First-principles data

Formula, Space group, Functional, Reflectance at 450 nm [%], Reflectance at 550 nm [%], Reflectance at 633 nm [%], Reflectance at 650 nm [%]
SrRh2GeSi, P4/nmm, r²SCAN, 46, 49, 61, 63
monoclinic zirconium molybdenum silicide Zr2Mo3Si4, P21/c, r²SCAN, 45, 49, 54, 55
orthorhombic ytterbium iridium silicide YbIrSi, Pnma, r²SCAN, 41, 42, 47, 48
orthorhombic Gd2Co2Hg intermetallic, Cmmm, r²SCAN, 48, 52, 51, 51
monoclinic NiPdGa2 intermetallic, P21, r²SCAN, 53, 57, 59, 59
NiCuIn4, I4/mcm, r²SCAN, 67, 65, 69, 69
tetragonal calcium platinum aluminum germanide Ca2Pt4AlGe3, P-4m2, r²SCAN, 48, 57, 65, 65
monoclinic La4PS2Se, P2/m, r2SCAN+rVV10, 22, 11, 12, 18
monoclinic Rb2STe2Tl2, C2/m, r2SCAN+rVV10, 24, 28, 49, 50
orthorhombic terbium palladium silicide TbPd2Si, Pnma, r²SCAN, 46, 53, 54, 53
tetragonal CaIrPtGa2 intermetallic, P4/nmm, r²SCAN, 58, 61, 60, 59
YAgGa, P-62m, r²SCAN, 50, 49, 49, 50
tetragonal LaMg4Rh2 intermetallic, P42/mnm, r²SCAN, 57, 60, 64, 65
monoclinic As2P3STh6, C2/m, r2SCAN+rVV10, 24, 18, 32, 37
La2PdCu3As4, P-4m2, r²SCAN, 51, 51, 52, 52
hexagonal ScCuZn intermetallic, P-6m2, r²SCAN, 48, 51, 69, 71
tetragonal MgNi2Al3 intermetallic, P4/mmm, r²SCAN, 54, 56, 58, 60
rhombohedral La3Ni8Al intermetallic, R3m, r²SCAN, 53, 54, 55, 55
monoclinic Mo2Zn2Al7 intermetallic, C2/m, r²SCAN, 49, 49, 45, 44
Y6RuAg5, Cmmm, r²SCAN, 43, 44, 49, 49
tetragonal LaScRu intermetallic, P4/nmm, r²SCAN, 50, 52, 54, 54
CoAl2Si2, C2/m, r²SCAN, 53, 53, 55, 55
orthorhombic zirconium palladium germanide Zr3Pd4Ge4, Immm, r²SCAN, 51, 49, 49, 50
rhombohedral bismuth nickel telluride BiNi2Te3, R-3m, r2SCAN+rVV10, 53, 56, 57, 58